compound, symmetry, system, functional, remark, work function [eV]
MnAs, Pnma, "(100) surface, 5.4 Å film", DFT (PBEsol), -, 4.7
ScVAs2Cl2, "Pm, no. 6", "2D slab, 1 layer", r2SCAN+rVV10, doubtful, 5.2